DFT results

crystal & symmetry & case & functional & DOS near E_F (about ±0.2 eV) [states/eV per atom] \\
\hline
FeZn2Al6 & #189 & (0001)-plane biaxial strain: +1% & LDA & 0.432 \\